Simulation summary

C6H8ClN3O2 in P21/c
functional: r2SCAN+rVV10
V$_{zz}$(Cl): 33.5 ×10²¹ V/m²
electric field gradient asymmetry η at the chlorine nucleus: 0.04
size of the Cl NMR quadrupolar coupling C$_Q$: 66.2 MHz
Cl NQR frequency ν$_{NQR}$ (highest line): 33.1 MHz

LaMg$_4$Cu in Pmma, orthorhombic
functional: DFT-r2SCAN
V$_{zz}$(La): 4.71 ×10²¹ V/m²
electric field gradient asymmetry η at the lanthanum nucleus: 0.88
size of the La NMR quadrupolar coupling C$_Q$: 23.5 MHz
La NQR frequency ν$_{NQR}$ (highest line): 4.61 MHz
V$_{zz}$(Cu): 1.68 ×10²¹ V/m²
electric field gradient asymmetry η at the copper nucleus: 0.22

Cs$_2$TaCl$_6$ in Fm$\bar{3}$m, cubic
functional: r2SCAN+rVV10
V$_{zz}$(Cs): -1.31 ×10²¹ V/m²
electric field gradient asymmetry η at the cesium nucleus: 0.00
size of the Cs NMR quadrupolar coupling C$_Q$: 0.109 MHz
Cs NQR frequency ν$_{NQR}$ (highest line): 0.023 MHz
V$_{zz}$(Ta): -27.4 ×10²¹ V/m²
electric field gradient asymmetry η at the tantalum nucleus: 0.00

V$_2$Si in Pnma, orthorhombic
functional: DFT-r2SCAN
V$_{zz}$(Si): 2.41 ×10²¹ V/m²
electric field gradient asymmetry η at the silicon nucleus: 0.06

C10H8Cl2Fe in C2/c
functional: r2SCAN+rVV10
V$_{zz}$(Fe): 12.0 ×10²¹ V/m²
electric field gradient asymmetry η at the iron nucleus: 0.03
V$_{zz}$(Cl): 35.4 ×10²¹ V/m²
electric field gradient asymmetry η at the chlorine nucleus: 0.04
size of the Cl NMR quadrupolar coupling C$_Q$: 69.9 MHz
Cl NQR frequency ν$_{NQR}$ (highest line): 34.9 MHz

SrMg$_3$Cu in P2$_1$/m, monoclinic
functional: DFT-r2SCAN
V$_{zz}$(Sr): -2.14 ×10²¹ V/m²
electric field gradient asymmetry η at the strontium nucleus: 0.23
size of the Sr NMR quadrupolar coupling C$_Q$: 15.8 MHz
Sr NQR frequency ν$_{NQR}$ (highest line): 2.62 MHz
V$_{zz}$(Cu): 3.19 ×10²¹ V/m²
electric field gradient asymmetry η at the copper nucleus: 0.58

Mg2Pd6Au in P42/mnm
functional: DFT-r2SCAN
V$_{zz}$(Mg): 0.23 ×10²¹ V/m²
electric field gradient asymmetry η at the magnesium nucleus: 0.98
size of the Mg NMR quadrupolar coupling C$_Q$: 1.11 MHz
Mg NQR frequency ν$_{NQR}$ (highest line): 0.294 MHz

Cs$_2$LiCu$_3$F$_{12}$ in R$\bar{3}$m, rhombohedral
functional: DFT-r2SCAN
V$_{zz}$(Cs): 1.28 ×10²¹ V/m²
electric field gradient asymmetry η at the cesium nucleus: 0.72
size of the Cs NMR quadrupolar coupling C$_Q$: 0.106 MHz
Cs NQR frequency ν$_{NQR}$ (highest line): 0.022 MHz
V$_{zz}$(Li): -0.019 ×10²¹ V/m²
electric field gradient asymmetry η at the lithium nucleus: 0.31

wurtz-stannite Cu$_2$CdSiS$_4$
functional: DFT-r2SCAN
V$_{zz}$(Cu): 1.44 ×10²¹ V/m²
electric field gradient asymmetry η at the copper nucleus: 0.66
size of the Cu NMR quadrupolar coupling C$_Q$: 7.64 MHz
Cu NQR frequency ν$_{NQR}$ (highest line): 4.08 MHz
V$_{zz}$(Cd): 3.00 ×10²¹ V/m²
electric field gradient asymmetry η at the cadmium nucleus: 0.12

ScSb2S4Br in C2/m
functional: r2SCAN+rVV10
V$_{zz}$(Sc): -1.50 ×10²¹ V/m²
electric field gradient asymmetry η at the scandium nucleus: 0.80
size of the Sc NMR quadrupolar coupling C$_Q$: 7.96 MHz
Sc NQR frequency ν$_{NQR}$ (highest line): 1.59 MHz
V$_{zz}$(Br): -7.38 ×10²¹ V/m²
electric field gradient asymmetry η at the bromine nucleus: 0.11

Sc$_2$TiGaC in P4/mmm, tetragonal
functional: DFT-r2SCAN
V$_{zz}$(C): -0.66 ×10²¹ V/m²
electric field gradient asymmetry η at the carbon nucleus: 0.00

La$_3$Au$_2$Sn$_2$ in C2/m, monoclinic
functional: DFT-r2SCAN
V$_{zz}$(Sn): 16.5 ×10²¹ V/m²
electric field gradient asymmetry η at the tin nucleus: 0.65

C14H10BrNO2 in Cc
functional: r2SCAN+rVV10
V$_{zz}$(N): -9.96 ×10²¹ V/m²
electric field gradient asymmetry η at the nitrogen nucleus: 0.28
size of the N NMR quadrupolar coupling C$_Q$: 4.92 MHz
N NQR frequency ν$_{NQR}$ (highest line): 4.04 MHz
V$_{zz}$(Br): 74.2 ×10²¹ V/m²
electric field gradient asymmetry η at the bromine nucleus: 0.10

Nb$_2$MoCu in P4/mmm, tetragonal
functional: DFT-r2SCAN
V$_{zz}$(Nb): 4.46 ×10²¹ V/m²
electric field gradient asymmetry η at the niobium nucleus: 0.00
size of the Nb NMR quadrupolar coupling C$_Q$: 34.5 MHz
Nb NQR frequency ν$_{NQR}$ (highest line): 5.75 MHz
V$_{zz}$(Mo): 1.56 ×10²¹ V/m²
electric field gradient asymmetry η at the molybdenum nucleus: 0.00

Hf$_4$C$_2$SeS in P$\bar{6}$m2, hexagonal
functional: DFT-r2SCAN
V$_{zz}$(C): 0.33 ×10²¹ V/m²
electric field gradient asymmetry η at the carbon nucleus: 0.00
V$_{zz}$(Se): 10.0 ×10²¹ V/m²
electric field gradient asymmetry η at the selenium nucleus: 0.00
V$_{zz}$(S): 2.77 ×10²¹ V/m²
electric field gradient asymmetry η at the sulfur nucleus: 0.00

LaYIrO$_6$ in P$\bar{3}$1c, trigonal
functional: DFT-r2SCAN
V$_{zz}$(O): 7.84 ×10²¹ V/m²
electric field gradient asymmetry η at the oxygen nucleus: 0.02
size of the O NMR quadrupolar coupling C$_Q$: 4.86 MHz
O NQR frequency ν$_{NQR}$ (highest line): 1.46 MHz